{"compound": "Ga3Ti2Zr3(0001) slab", "space_group": "#193", "system": "half a layer of Ti termination above Zr3Ga3", "method": "DFT (r2SCAN)", "sphere-integrated magnetic moment of the topmost titanium atoms [μ_B]": 1.26}
{"compound": "6H-IrSrO3(010) slab", "space_group": "#15", "system": "half a layer of SrIrO termination above 2 O", "method": "DFT (r2SCAN)", "sphere-integrated magnetic moment of the topmost iridium atoms [μ_B]": 0.02}
{"compound": "CrLaGe3(0001) slab", "space_group": "#194", "system": "half a layer of Cr termination above LaGe3 and Cr", "method": "DFT (r2SCAN)", "sphere-integrated magnetic moment of the topmost chromium atoms [μ_B]": 3.52}
{"compound": "K2PbNi(NO2)6", "space_group": "Fm-3", "system": "(100) surface, ending in 2 O over half a plane of K and N", "method": "r2SCAN+U", "sphere-integrated magnetic moment of the topmost nickel atoms [μ_B]": 1.58}